First-principles data

| Crystal | Symmetry | Method | Result |
|---|---|---|---|
| Pb2Cu3O2(NO3)2(SeO3)2 | Cmc21 | r2SCAN+U+rVV10 | electrons per atom (filled shells, N 2p) 1.8; band centre from the valence band top (filled shells, N 2p) -8.31 eV; electrons per atom (filled shells, Se 4p) 2.1; band centre from the valence band top (filled shells, Se 4p) -5.30 eV; electrons per atom (filled shells, O 2p) 4.8; band centre from the valence band top (filled shells, O 2p) -3.43 eV |
| orthorhombic Zr3SbN | Cmcm, No. 63 | r2SCAN | permittivity at 633 nm (ε1) -2.7; permittivity at 633 nm (ε2) 20 |
| Mg3Pd4Sn2 | P-3m1 | r2SCAN | electrons per atom (filled shells, Pd 4d) 9.5; band centre from the Fermi level (filled shells, Pd 4d) -3.33 eV; electrons per atom (filled shells, Sn 5s) 1.5; band centre from the Fermi level (filled shells, Sn 5s) -7.99 eV; electrons per atom (filled shells, Sn 5p) 3.3; band centre from the Fermi level (filled shells, Sn 5p) -3.59 eV |
| tetragonal ScFe2P2 | I4/mmm, No. 139 | r2SCAN | resistivity times mean free path along worst axis 17.8 ×10⁻¹⁶ Ω m² |
| Rb2RuBr2Cl4 | I4/mmm | r2SCAN+rVV10 | net moment 0.00 μB/atom |
| monoclinic Ba2Pt6SnGe | C2/m, No. 12 | r2SCAN | states at Fermi level with spin-orbit coupling 0.28 per eV per atom |
| Mn4InGaC2 | P-6m2 | r2SCAN | mean interband ε2 from 800 to 2500 nm 31 |
| TiSnSe4 | C2/m | r2SCAN+rVV10 | colour CIELAB (L*) 62; colour CIELAB (a*) 6; colour CIELAB (b*) 1; colour CIELAB (C*) 6 |
| Sc3C2Br | P63/mmc | r2SCAN shifted to the HSE06 gap | refractive index at long wavelengths 3.23; electronic permittivity 10.4; refractive index at 589 nm 3.36; birefringence at long wavelengths 0.289; birefringence at 589 nm 0.647; onset of direct absorption at 1 per μm 1.37 eV |
| t-LiFeO2 | Pna2_1, No. 33 | r2SCAN+U | mean electron mass 22.00 m_e |
| rhombohedral MnWF6 | R-3, No. 148 | r2SCAN+U | field gradient Vzz (F) 10.2 ×10²¹ V/m²; field gradient's asymmetry (F) 0.18 |
| ScTi2Ni9 | P4/mmm | r2SCAN | mean Bader basin volume (Sc) 9.2 Å³; mean Bader basin volume (Ti) 8.8 Å³; mean Bader basin volume (Ni) 12.6 Å³ |
| La2Au3Al4Si2 | Cmmm | r2SCAN | permittivity at 633 nm (ε1) -0.11; permittivity at 633 nm (ε2) 14 |
| tetragonal TiRh4 | I4/m, No. 87 | r2SCAN | states at the Fermi level 0.66 per eV per atom |
| orthorhombic CaRhAs2 | Cmcm, No. 63 | r2SCAN | plasma frequency 4.08 eV; rms Fermi velocity 6.14 ×10⁵ m/s; resistivity times mean free path 19.5 ×10⁻¹⁶ Ω m²; lowest plasma frequency 2.06 eV; highest plasma frequency 4.88 eV; resistivity times mean free path along best axis 13.5 ×10⁻¹⁶ Ω m² |
| monoclinic Ba2LaIrO6 | C2/m, No. 12 | r2SCAN | net moment 0.20 μB/atom |
| Pr2HfS5 | Pnma | r2SCAN | electron mass (along b) 0.52 m_e; electron mass (along a) 0.64 m_e; electron mass (along c) 0.73 m_e |
| GaSnF5 | C2/c | r2SCAN | electron density of states mass 1.2 m_e; effective density of conduction states at 300 K 3.2e+19 per cm³; distance to the next conduction band 0.81 eV; hole mass 4.6 m_e; hole density of states mass 14 m_e; effective density of valence states at 300 K 1.3e+21 per cm³ |
| orthorhombic La2Cu5Si3 | Ibam, No. 72 | r2SCAN | electrons per atom (filled shells, Si 3p) 3.3; band centre from the Fermi level (filled shells, Si 3p) -2.88 eV |
| cubic Y4AlSe3 | Pm-3m, No. 221 | r2SCAN | permittivity at 633 nm (ε1) -0.68; permittivity at 633 nm (ε2) 7.8 |
| orthorhombic Pd6Cu5P | Immm, No. 71 | r2SCAN | field gradient Vzz (P) 1.80 ×10²¹ V/m²; field gradient's asymmetry (P) 0.33 |
| L1₀-ordered AgAu | - | r2SCAN | colour CIELAB (L*) 94; colour CIELAB (a*) -6; colour CIELAB (b*) 38; colour CIELAB (C*) 39 |
| MgPt4CuAl2 | R-3m | r2SCAN | theoretical band gap 0.00 eV |
| triclinic C16H9CrMnO7 | P-1, No. 2 | r2SCAN+rVV10 | field gradient Vzz (Cr) 3.51 ×10²¹ V/m²; field gradient's asymmetry (Cr) 0.05; quadrupole coupling size (Cr) 12.7 MHz; highest NQR line (Cr) 6.37 MHz; field gradient Vzz (Mn) 3.48 ×10²¹ V/m²; field gradient's asymmetry (Mn) 0.15 |
| triclinic ScTi9N9 | P-1, No. 2 | r2SCAN | mean Bader basin volume (Sc) 8.1 Å³; mean Bader basin volume (Ti) 8.9 Å³; mean Bader basin volume (N) 11.6 Å³ |
| orthorhombic RbPbBr3 | Pnma, No. 62 | r2SCAN+rVV10 | distance to the next valence band 0.00 eV |
| CaAgScS3 | P21/m | r2SCAN | hole mass (along b) 0.28 m_e; hole mass (at 9° from a) 1.2 m_e; hole mass (at 9° from the normal to the ab plane) 2.6 m_e |
| rhombohedral K4SnCl6 | R-3c, No. 167 | r2SCAN+rVV10 | mean Bader charge (K) 0.86 e; mean Bader charge (Sn) 1.28 e; mean Bader charge (Cl) -0.79 e |
| tetragonal Y5Pd2Zn | I4/mcm, No. 140 | r2SCAN | magnetisation 0.041 T; spin polarisation at Fermi level 2 % |
| monoclinic Ni6ZnAl3 | P2_1/m, No. 11 | r2SCAN | states at the Fermi level per eV per atom of its element (Ni 3d) 0.53; states at the Fermi level per eV per atom of its element (Zn 3d) 0.010; states at the Fermi level per eV per atom of its element (Al 3p) 0.23 |
| TiVWCr | F-43m | r2SCAN | bulk modulus 185 GPa |
| Cs2PbCd2Te4 | C2/m | r2SCAN+rVV10 | distance to the next valence band 0.46 eV |